{"formula": "ordered Hf₀.₈Zr₀.₂", "sg": "I4/m, no. 87", "xc": "BEEF-vdW", "E_f [eV per atom]": 0.1}